[r2SCAN+rVV10 with HSE06 band edges] P4_2/mnm tin dioxide (100)/F-43m aluminum arsenide (110) junction: valence band offset (SnO2 relative to AlAs) = -2.93 eV, conduction band offset (SnO2 relative to AlAs) = -2.06 eV
[r2SCAN+rVV10 with HSE06 band edges] P-3m1 hafnium disulfide (0001)/P6_3/mmc indium monoselenide (0001) junction: valence band offset (HfS2 relative to InSe) = -0.868 eV, conduction band offset (HfS2 relative to InSe) = -0.144 eV
[HSE06+SOC] In0.125Ga0.875As0.8125P0.1875/In0.125Al0.875P on GaAs(001): conduction band offset (In0.125Al0.875P relative to In0.125Ga0.875As0.8125P0.1875) = -0.134 eV, valence band offset (In0.125Ga0.875As0.8125P0.1875 relative to In0.125Al0.875P) = 0.781 eV, calculated band gap of In0.125Ga0.875As0.8125P0.1875 = 1.30 eV, calculated band gap of In0.125Al0.875P = 1.95 eV
[r2SCAN+rVV10 with HSE06 band edges] P-3m1 CaO2H2(0001)/Fm-3m hafnium oxide (111) junction: valence band offset (CaO2H2 relative to HfO2) = 0.345 eV, conduction band offset (CaO2H2 relative to HfO2) = 1.06 eV